Compound; Space group; System; Theory; Remark; Result
cubic C; Fd-3m; substitutional Hg impurity, charge -1, spin 1/2, about C3v symmetry, nucleus: C with 4 C at 1.52 to 1.55 Å, 5.39 Å from the atom with the most spin, mean of 3 alike; PBEsol on HSE06 geometries; a mean over unlike nuclei or directions; "isotropic HFCC for ¹³C 13.1 MHz; dipolar ¹³C hyperfine coupling constant T (A∥ = a_iso + 2T) 1.56 MHz; Voronoi spin population of the atom 0.012 electrons"
α-cristobalite SiO2(101) surface with 4.9 single silanol groups/nm²; -; "reaction O-SnBr3* + NH3 → O-SnBr2(NH2)* + HBr (co-reactant's ligand exchange; following O-H* + SnBr4 → O-SnBr3* + HBr; the grafted Sn is bonded to one O of the surface), 1.63 nm² supercell"; transition-state theory on rev-vdW-DF2//r2SCAN+rVV10; "r2SCAN+rVV10 missed its lab check on barriers; the products lie above the transition state"; "decadic logarithm of the rate of passage over the barrier (s⁻¹ per empty site) starting from gas at 1 Torr and 200 °C -0.5; decadic logarithm of the rate of passage over the barrier (s⁻¹ per empty site) starting from gas at 1 Torr and 300 °C -0.3; decadic logarithm of the rate of passage over the barrier (s⁻¹ per empty site) starting from gas at 1 Torr and 400 °C -0.1; log10(k_f/s⁻¹) at 100 °C starting from the adsorbed pre-reaction complex -3.3; log10(k_f/s⁻¹) at 200 °C starting from the adsorbed pre-reaction complex 0.0; log10(k_f/s⁻¹) at 300 °C starting from the adsorbed pre-reaction complex 2.2"